{"formula": "BaIrGe", "sg": "P4/nmm", "case": "(100) facet, 10.5 Å film", "xc": "HISS+SOC", "remark": "doubtful: it includes the strain energy of another functional's geometry", "surface formation energy [J/m^2]": 0.8}
{"formula": "α-Fe2O3", "sg": "R-3c", "case": "(11-20) surface, 4.7 Å film", "xc": "GGA-PBEsol", "remark": "doubtful: the cells may be in different spin or electronic states, so their differences needn't come from the stated change", "surface formation energy [J/m^2]": 1.2, "observed": "Fe2O3 (haematite, R-3c): mean surface energy = 1.357 J/m² (surface free energy in vacuo)"}
{"formula": "FeRhNi2", "sg": "I4/mmm", "case": "(100) facet, 8.9 Å film", "xc": "LDA", "remark": "doubtful: it includes the strain energy of another functional's geometry", "surface formation energy [J/m^2]": 2.8}
{"formula": "Cd5S3Se2", "sg": "Imm2", "case": "(010) facet, 10.5 Å film", "xc": "r²SCAN", "surface formation energy [J/m^2]": 0.4}
{"formula": "CsC8", "sg": "P6/mmm", "case": "(10-10) facet, 12.9 Å film", "xc": "rSCAN", "remark": "doubtful: it includes the strain energy of another functional's geometry", "surface formation energy [J/m^2]": 2.5}
{"formula": "Pd2Au2Cu", "sg": "C2/m", "case": "(110) facet, 14.1 Å film", "xc": "HSE", "remark": "doubtful: it includes the strain energy of another functional's geometry", "surface formation energy [J/m^2]": 1.4}
{"formula": "Ba4SbTe2Cl", "sg": "I4/mmm", "case": "(100) facet, 6.9 Å film", "xc": "N12", "remark": "doubtful: it includes the strain energy of another functional's geometry", "surface formation energy [J/m^2]": 0.2}
{"formula": "PdSe2", "sg": "Pa-3", "case": "(010) facet, 6.0 Å film", "xc": "HSE", "remark": "doubtful: it includes the strain energy of another functional's geometry", "surface formation energy [J/m^2]": -0.1}
{"formula": "HfIrSn", "sg": "F-43m", "case": "(110) facet, 6.7 Å film", "xc": "r²SCAN", "surface formation energy [J/m^2]": 1.7}
{"formula": "YZrZn2", "sg": "P4/mmm", "case": "(110) surface, 9.6 Å film", "xc": "HISS", "remark": "doubtful: it includes the strain energy of another functional's geometry", "surface formation energy [J/m^2]": 1.4}
{"formula": "MnFe3", "sg": "P63/mmc", "case": "(0001) surface, 3.9 Å film", "xc": "SevenNet-0 (machine-learned potential)", "surface formation energy [J/m^2]": 1.4}
{"formula": "IrRh3", "sg": "I4/mmm", "case": "(100) facet, 5.7 Å film", "xc": "r²SCAN+SOC", "surface formation energy [J/m^2]": 2.7}
{"formula": "CuH", "sg": "P63mc", "case": "(11-20) surface, 5.7 Å film", "xc": "GGA-PBEsol", "surface formation energy [J/m^2]": 0.5}
{"formula": "Sc3Ir2Ni", "sg": "P4/mmm", "case": "(101) facet, 6.0 Å film", "xc": "PET-OMat-S (machine-learned potential)", "surface formation energy [J/m^2]": 1.7}
{"formula": "NiAs-type MgTe", "case": "(11-20) facet, 10.5 Å film", "xc": "HSE", "surface formation energy [J/m^2]": 0.5}
{"formula": "CaTaGe", "sg": "P4/nmm", "case": "(101) surface, 3.6 Å film", "xc": "LDA", "remark": "doubtful: it includes the strain energy of another functional's geometry", "surface formation energy [J/m^2]": 1.8}